DFT results

With MACE-MPA-0+D3(BJ) (machine-learned potential), we obtain for CsScS₂ (P6₃/mmc) (-1.5% uniaxial strain along [1-100]) (remark: without LO-TO splitting) a highest-frequency Γ mode without LO–TO splitting of 381 cm^-1. Calculations on AlB₅N₆ (P3m1) (at 5 GPa) with r2SCAN meta-GGA (remark: without LO-TO splitting) yield a highest-frequency Γ mode without LO–TO splitting of 1283 cm^-1.